Crystal & System & Method & Remark & Result \\
\hline
Si(111), with one H on each top Si atom, then modified (H replaced by I: 2.6 per nm²) & recoil ejection of SiI from the surface, kick along the outward normal to the group SiI as a whole, which has 3 Si-Si bonds to the surface and whose Si lies 2.48 Å below the highest atom, 1.15 nm² cell at 0 K & DFT (r2SCAN) & Bader's method divides the host's own bonds unreliably & Bader charge of the kicked Si (before the kick) 0.20 e; mean Bader charge of the Si bonded to it (before the kick) 0.04 e \\
4H-SiC(0001):H, one H per outermost Si atom & recoil ejection of SiH from the surface, kick 50° from the outward normal at a random open azimuth to the group SiH as a whole, which has 3 Si-C bonds to the surface and whose Si lies 1.49 Å below the highest atom, 0.98 nm² cell at 0 K & DFT (r2SCAN) & Bader's method divides the host's own bonds unreliably & Bader charge of the kicked Si (before the kick) 2.69 e; mean Bader charge of the C bonded to it (before the kick) -2.73 e \\